Computed values

HSEsol+SOC run on (010) PbSn5Se6 surface (C2/m, No. 12), 12.7 Å thick (remark: doubtful: it includes the strain energy of another functional's geometry) finished: surface energy = 0.31 J/m²